Simulation summary

rhombohedral Na₄HgP₂ (space group R3̄m), neutral phosphorus self-interstitial, 28-atom cell, chemical potentials of the pure elements
functional: DFT (LDA)
remark: doubtful: it includes the strain energy of another functional's geometry
formation energy: 1.07 eV